First-principles data

Task: estimate the PET-MAD-S 1.6 (machine-learned potential) result for Pd₂AuSn (Pmmm, No. 47) (remark: without LO-TO splitting).
Answer: ω_max(Γ) 172 1/cm

Task: estimate the MACE-MPA-0 (machine-learned potential) result for ScTaFeGe₂ (C2/m, No. 12) (remark: without LO-TO splitting).
Answer: ω_max(Γ) 327 1/cm

Task: estimate the PET-OMat-S (machine-learned potential) result for MoRu₄Co₃ (Cmm2, No. 35) (remark: without LO-TO splitting).
Answer: ω_max(Γ) 261 1/cm

Task: estimate the DFT-PBEsol result for AlAsO₄ (C222₁, No. 20) (remark: without LO-TO splitting).
Answer: ω_max(Γ) 992 1/cm